{"formula": "ordered In0.25Al0.75As", "sg": "P-43m", "case": "substitutional tantalum impurity at the indium site, atomically ordered alloy", "xc": "HSE06", "zero phonon line (electron capture at charge +1) [eV]": 1.20, "relaxation energy (electron capture at charge +1) [eV]": 0.13, "mean phonon energy (electron capture at charge +1) [meV]": 35, "lower bound on the Huang Rhys factor (electron capture at charge +1)": 3.6, "classical barrier to nonradiative capture (electron capture at charge +1) [eV]": 2.26, "emission peak if radiative (electron capture at charge +1) [eV]": 1.07}
{"formula": "rutile magnesium fluoride", "sg": "P42/mnm", "case": "ruthenium interstitial", "xc": "r2SCAN with HSE06 band edges", "remark": "a lower state may be missing; an unsure finite-size correction", "zero phonon line (hole capture at charge +1) [eV]": 5.02, "relaxation energy (hole capture at charge +1) [eV]": 2.45, "mean phonon energy (hole capture at charge +1) [meV]": 50, "lower bound on the Huang Rhys factor (hole capture at charge +1)": 49.2, "classical barrier to nonradiative capture (hole capture at charge +1) [eV]": 0.67, "emission width at 300 K (hole capture at charge +1) [eV]": 0.95}
{"formula": "ordered Mg0.5Zn0.5Se", "sg": "P-4m2", "case": "substitutional tungsten impurity at the magnesium site, atomically ordered alloy", "xc": "HSE06", "zero phonon line (electron capture at charge +2) [eV]": 1.50, "relaxation energy (electron capture at charge +2) [eV]": 0.42, "mean phonon energy (electron capture at charge +2) [meV]": 23, "lower bound on the Huang Rhys factor (electron capture at charge +2)": 18.1, "classical barrier to nonradiative capture (electron capture at charge +2) [eV]": 0.68, "emission peak if radiative (electron capture at charge +2) [eV]": 1.08}
{"formula": "Al2SbAs", "sg": "P-4m2", "case": "Ti on Al's site, an ordered alloy", "xc": "r2SCAN+rVV10 with HSE06 band edges", "remark": "this method missed its lab check on levels", "zero phonon line (electron capture at charge +1) [eV]": 0.73, "relaxation energy (electron capture at charge +1) [eV]": 0.12, "mean phonon energy (electron capture at charge +1) [meV]": 34, "lower bound on the Huang Rhys factor (electron capture at charge +1)": 3.4, "classical barrier to nonradiative capture (electron capture at charge +1) [eV]": 0.80, "emission width at 300 K (electron capture at charge +1) [eV]": 0.19}
{"formula": "ordered Ga0.5Al0.5Sb", "sg": "P-4m2", "case": "substitutional vanadium impurity at the aluminum site, atomically ordered alloy", "xc": "HSE06", "remark": "this method missed its lab check on levels", "zero phonon line (hole capture at charge -1) [eV]": 0.74, "relaxation energy (hole capture at charge -1) [eV]": 0.15, "mean phonon energy (hole capture at charge -1) [meV]": 18, "lower bound on the Huang Rhys factor (hole capture at charge -1)": 8.3, "classical barrier to nonradiative capture (hole capture at charge -1) [eV]": 0.59, "emission peak if radiative (hole capture at charge -1) [eV]": 0.59}
{"formula": "rhombohedral Bi2Te3", "sg": "R-3m", "case": "Nb on Bi's site", "xc": "r2SCAN+rVV10 with HSE06 band edges", "remark": "a charge may not be stable; this method missed its lab check on levels", "zero phonon line (hole capture at charge 0) [eV]": 0.48, "relaxation energy (hole capture at charge 0) [eV]": 0.11, "emission width at 300 K (hole capture at charge 0) [eV]": 0.17}
{"formula": "BN", "sg": "F-43m", "case": "interstitial Pt", "xc": "r2SCAN with HSE06 band edges", "remark": "a lower state may be missing; the guest may have taken a host atom's site; not converged with the cell's size", "zero phonon line (hole capture at charge 0) [eV]": 2.91, "relaxation energy (hole capture at charge 0) [eV]": 0.62, "mean phonon energy (hole capture at charge 0) [meV]": 123, "lower bound on the Huang Rhys factor (hole capture at charge 0)": 5.0, "classical barrier to nonradiative capture (hole capture at charge 0) [eV]": 2.12, "emission width at 300 K (hole capture at charge 0) [eV]": 0.66}
{"formula": "tungsten trioxide", "sg": "P21/c", "case": "platinum interstitial", "xc": "DD-RSH-CAM", "remark": "a lower state may be missing; the carriers may be the host's own; a charge may not be stable; this method missed its lab check on levels", "zero phonon line (electron capture at charge +5) [eV]": 2.64, "relaxation energy (electron capture at charge +5) [eV]": 1.18, "mean phonon energy (electron capture at charge +5) [meV]": 47, "classical barrier to nonradiative capture (electron capture at charge +5) [eV]": 0.45, "emission peak if radiative (electron capture at charge +5) [eV]": 1.46, "emission width at 300 K (electron capture at charge +5) [eV]": 0.65}
{"formula": "rhombohedral barium titanate", "sg": "R3m", "case": "silver interstitial", "xc": "r2SCAN with HSE06 band edges", "remark": "a lower state may be missing", "zero phonon line (hole capture at charge +1) [eV]": 2.05, "relaxation energy (hole capture at charge +1) [eV]": 1.15, "classical barrier to nonradiative capture (hole capture at charge +1) [eV]": 0.18}
{"formula": "ferroelectric lithium tantalate", "sg": "R3c", "case": "substitutional rhenium impurity at the tantalum site", "xc": "r2SCAN with HSE06 band edges", "zero phonon line (hole capture at charge +1) [eV]": 2.92, "relaxation energy (hole capture at charge +1) [eV]": 0.93, "mean phonon energy (hole capture at charge +1) [meV]": 84, "lower bound on the Huang Rhys factor (hole capture at charge +1)": 11.1, "classical barrier to nonradiative capture (hole capture at charge +1) [eV]": 1.06, "emission width at 300 K (hole capture at charge +1) [eV]": 0.68}
{"formula": "paratellurite (tellurium dioxide)", "case": "substitutional platinum impurity at the tellurium site", "xc": "DD-RSH-CAM", "zero phonon line (electron capture at charge -1) [eV]": 3.00, "relaxation energy (electron capture at charge -1) [eV]": 1.30, "mean phonon energy (electron capture at charge -1) [meV]": 58, "lower bound on the Huang Rhys factor (electron capture at charge -1)": 22.3, "classical barrier to nonradiative capture (electron capture at charge -1) [eV]": 0.55, "emission peak if radiative (electron capture at charge -1) [eV]": 1.69}
{"formula": "luzonite Ga0.75Al0.25As", "case": "substitutional iron impurity at the gallium site, atomically ordered alloy", "xc": "r2SCAN with HSE06 band edges", "remark": "this method missed its lab check on levels", "zero phonon line (electron capture at charge 0) [eV]": 0.89, "relaxation energy (electron capture at charge 0) [eV]": 0.09, "emission width at 300 K (electron capture at charge 0) [eV]": 0.16}
{"formula": "ordered AlSb0.75As0.25", "sg": "P-43m", "case": "substitutional calcium impurity at the aluminum site, atomically ordered alloy", "xc": "HSE06", "remark": "not converged with the cell's size; not checked against measurements", "zero phonon line (electron capture at charge 0) [eV]": 1.25, "relaxation energy (electron capture at charge 0) [eV]": 0.28, "mean phonon energy (electron capture at charge 0) [meV]": 21, "classical barrier to nonradiative capture (electron capture at charge 0) [eV]": 0.86, "emission peak if radiative (electron capture at charge 0) [eV]": 0.97, "emission width at 300 K (electron capture at charge 0) [eV]": 0.29}
{"formula": "ordered Mg0.75Cd0.25Te", "sg": "P-43m", "case": "substitutional rhodium impurity at the cadmium site, atomically ordered alloy", "xc": "HSE06", "zero phonon line (hole capture at charge -1) [eV]": 1.75, "relaxation energy (hole capture at charge -1) [eV]": 0.31, "mean phonon energy (hole capture at charge -1) [meV]": 22, "lower bound on the Huang Rhys factor (hole capture at charge -1)": 14.1, "classical barrier to nonradiative capture (hole capture at charge -1) [eV]": 1.68, "emission peak if radiative (hole capture at charge -1) [eV]": 1.44}
{"formula": "Si2CN4", "sg": "Aea2", "case": "Be on C's site", "xc": "HSE06", "zero phonon line (hole capture at charge -2) [eV]": 2.94, "relaxation energy (hole capture at charge -2) [eV]": 0.90, "mean phonon energy (hole capture at charge -2) [meV]": 80, "classical barrier to nonradiative capture (hole capture at charge -2) [eV]": 1.17, "emission peak if radiative (hole capture at charge -2) [eV]": 2.05, "emission width at 300 K (hole capture at charge -2) [eV]": 0.66}
{"formula": "ordered Mg0.5Zn0.5O", "sg": "Pmc21", "case": "nitrogen interstitial, atomically ordered alloy", "xc": "HSE06", "remark": "a lower state may be missing; this method missed its lab check on levels", "zero phonon line (hole capture at charge 0) [eV]": 2.39, "relaxation energy (hole capture at charge 0) [eV]": 1.24, "mean phonon energy (hole capture at charge 0) [meV]": 98, "lower bound on the Huang Rhys factor (hole capture at charge 0)": 12.7, "classical barrier to nonradiative capture (hole capture at charge 0) [eV]": 0.27, "emission peak if radiative (hole capture at charge 0) [eV]": 1.15}
{"formula": "ordered Ga0.75Al0.25P", "sg": "P-43m", "case": "carbon interstitial, atomically ordered alloy", "xc": "DD-RSH-CAM", "remark": "a lower state may be missing; this method missed its lab check on levels", "zero phonon line (hole capture at charge -1) [eV]": 1.51, "relaxation energy (hole capture at charge -1) [eV]": 0.35, "mean phonon energy (hole capture at charge -1) [meV]": 53, "lower bound on the Huang Rhys factor (hole capture at charge -1)": 6.7, "classical barrier to nonradiative capture (hole capture at charge -1) [eV]": 0.94, "emission peak if radiative (hole capture at charge -1) [eV]": 1.15}
{"formula": "ordered Sc0.125Al0.875N", "sg": "Cm", "case": "substitutional cerium impurity at the scandium site, atomically ordered alloy", "xc": "HSE06", "remark": "not checked against measurements", "zero phonon line (hole capture at charge 0) [eV]": 2.90, "relaxation energy (hole capture at charge 0) [eV]": 0.80, "mean phonon energy (hole capture at charge 0) [meV]": 84, "lower bound on the Huang Rhys factor (hole capture at charge 0)": 9.6, "classical barrier to nonradiative capture (hole capture at charge 0) [eV]": 1.37, "emission peak if radiative (hole capture at charge 0) [eV]": 2.10}
{"formula": "wurtzite indium nitride", "case": "substitutional platinum impurity at the indium site", "xc": "HSE06", "remark": "an unsure finite-size correction; a charge may not be stable; a lower state may be missing; this method missed its lab check on levels", "zero phonon line (electron capture at charge +3) [eV]": 0.47, "relaxation energy (electron capture at charge +3) [eV]": 0.40, "mean phonon energy (electron capture at charge +3) [meV]": 61, "lower bound on the Huang Rhys factor (electron capture at charge +3)": 6.6, "classical barrier to nonradiative capture (electron capture at charge +3) [eV]": 0.00}
{"formula": "magnesium aluminate spinel", "case": "substitutional zirconium impurity at the magnesium site", "xc": "HSE06", "zero phonon line (hole capture at charge +1) [eV]": 5.26, "relaxation energy (hole capture at charge +1) [eV]": 1.23, "mean phonon energy (hole capture at charge +1) [meV]": 91, "lower bound on the Huang Rhys factor (hole capture at charge +1)": 13.4, "classical barrier to nonradiative capture (hole capture at charge +1) [eV]": 3.31, "emission peak if radiative (hole capture at charge +1) [eV]": 4.03}
{"formula": "Ge4SeS3", "sg": "P-1", "case": "Sb on S's site, an ordered alloy, on the 2i site with 3 Ge neighbours at a mean 2.44 Å", "xc": "r2SCAN+rVV10 with HSE06 band edges", "remark": "this method missed its lab check on levels", "zero phonon line (electron capture at charge 0) [eV]": 1.36, "relaxation energy (electron capture at charge 0) [eV]": 0.22, "mean phonon energy (electron capture at charge 0) [meV]": 18, "lower bound on the Huang Rhys factor (electron capture at charge 0)": 12.5, "classical barrier to nonradiative capture (electron capture at charge 0) [eV]": 1.43, "emission width at 300 K (electron capture at charge 0) [eV]": 0.26}
{"formula": "sphalerite (zinc sulfide)", "case": "chromium interstitial", "xc": "HSE06", "remark": "a lower state may be missing; this method missed its lab check on levels", "zero phonon line (electron capture at charge +2) [eV]": 2.34, "relaxation energy (electron capture at charge +2) [eV]": 0.88, "emission peak if radiative (electron capture at charge +2) [eV]": 1.45, "emission width at 300 K (electron capture at charge +2) [eV]": 0.52}
{"formula": "orthorhombic germanium selenide", "case": "palladium interstitial", "xc": "HSE06", "remark": "a lower state may be missing; a charge may not be stable; this method missed its lab check on levels", "zero phonon line (electron capture at charge +1) [eV]": 0.99}
{"formula": "2H-MoTe2", "sg": "P63/mmc", "case": "K on Mo's site", "xc": "r2SCAN+rVV10 with HSE06 band edges", "zero phonon line (hole capture at charge -2) [eV]": 0.73, "relaxation energy (hole capture at charge -2) [eV]": 0.07, "emission width at 300 K (hole capture at charge -2) [eV]": 0.14}